[r²SCAN] Al5InSb6 (space group C222, orthorhombic): formation energy = -0.26 eV/atom
[TPSS] Ga3B2As5 (space group Imm2) (remark: doubtful: it includes the strain energy of another functional's geometry): formation energy = -0.08 eV/atom
[GGA-PBEsol] ScInCO (space group R-3m): formation energy = -1.11 eV/atom
[MACE-MPA-0 (machine-learned potential)] CdSrO2 (space group P4/mmm, tetragonal): formation energy = -1.98 eV/atom
[HSE] BeHgS2 (space group Cm, monoclinic): formation energy = -0.65 eV/atom
[r2SCAN+SOC] Hg3BeS4 (space group P-43m, cubic): formation energy = -0.46 eV/atom
[GGA-PBEsol] ordered PdGe0.5Si0.5 (space group Pmc21, orthorhombic): formation energy = -0.56 eV/atom
[HSE] AuMo (space group P21/m, monoclinic): formation energy = 0.22 eV/atom